compound, system, method, remark, shortest Zr–O bond [Å], longest Zr-O bond distance [Å], surface–adsorbate Zr–Cl bond length [Å]
hydroxylated monoclinic ZrO₂ (1̄11) facet with 4.5 μ-OH groups per nm², "surface Zr atom (bonded to 6 O, and to Cl of the adsorbate; 1.7 Å below the adsorbate-free surface's top heavy atom; one of 2 alike) beside intact adsorbed Si(nPr)Cl3, at a coverage of 0.75/nm²", r²SCAN+rVV10, "partly dissociated, with a bond stretched by over 18%; at best metastable, as a reacted form is lower; a bond of the surface opens", 2.00, 2.29, 2.67